Calculated properties

h-boron nitride, pair made of the H interstitial and a N-on-B antisite, at the measured lattice, charge 0, spin 1/2, about Cs symmetry, nucleus: B with 3 N at 1.45 to 1.48 Å, 2.51 Å from the atom with the most spin, mean of 2 alike by DFT-HSE06 (remark: in a test radical the isotropic part was over 25% off the all-electron value) -> principal ¹¹B hyperfine value (smallest in size) 5.38 MHz, principal ¹¹B hyperfine value (middle in size) 7.77 MHz, principal ¹¹B hyperfine value (largest in size) 14.4 MHz, core-polarization part of the isotropic ¹¹B hyperfine coupling -3.08 MHz
wurtzite gallium nitride, pair made of the Be interstitial and a B atom occupying a Ga lattice site, charge +1, spin 1/2, about Cs symmetry, nucleus: B with 3 N at 1.51 to 1.65 Å and 1 Be at 1.89 Å, part of the defect and with the most spin by DFT-HSE06 (remark: this charge is never the stable one; in a test radical the isotropic part was over 25% off the all-electron value) -> principal ¹¹B hyperfine value (smallest in size) 204 MHz, principal ¹¹B hyperfine value (middle in size) 205 MHz, principal ¹¹B hyperfine value (largest in size) 305 MHz, core-polarization part of the isotropic ¹¹B hyperfine coupling -41.1 MHz